r2SCAN run on GaNb2S4 (Imm2) finished: electric field gradient Vzz at Ga = 1.66 ×10²¹ V/m², EFG asymmetry parameter η at the Ga site = 0.96, Ga quadrupolar coupling constant CQ (absolute value) = 6.85 MHz, highest ν_NQR(Ga) = 3.91 MHz, electric field gradient Vzz at Nb = -4.32 ×10²¹ V/m², EFG asymmetry parameter η at the Nb site = 0.03
r2SCAN run on La2Cu3Zn2 (Cmcm) finished: electronic DOS at the Fermi energy = 0.64 per eV per atom
r2SCAN run on La4Zn3In (R-3m) finished: V/N = 27.7 Å^3/atom
r2SCAN+rVV10 run on AsSeS (C2/m) finished: mean atoms-in-molecules (AIM) basin volume for As = 18.4 Å3, mean atoms-in-molecules (AIM) basin volume for Se = 26.0 Å3, mean atoms-in-molecules (AIM) basin volume for S = 23.6 Å3
r2SCAN run on Ag7In2Sn2 (C2/m) finished: electronic DOS at the Fermi energy = 0.33 per eV per atom
r2SCAN+rVV10 run on VC10N2H8F3 (I222) finished: mean Bader charge on nitrogen atoms = -1.35 e, mean Bader charge on hydrogen atoms = 0.12 e, mean Bader charge on vanadium atoms = 2.06 e, mean Bader charge on carbon atoms = 0.19 e, mean Bader charge on fluorine atoms = -0.74 e
r2SCAN+rVV10 run on PmBr2F (R3m) finished: first-neighbor distance r(Pm–F) = 2.35 angstrom, first-neighbor distance r(Pm–Br) = 3.05 angstrom
r2SCAN run on CsAlTiO4 (Imm2) finished: mean atoms-in-molecules (AIM) basin volume for Cs = 38.1 Å3, mean atoms-in-molecules (AIM) basin volume for Al = 3.5 Å3, mean atoms-in-molecules (AIM) basin volume for Ti = 8.4 Å3, mean atoms-in-molecules (AIM) basin volume for O = 19.3 Å3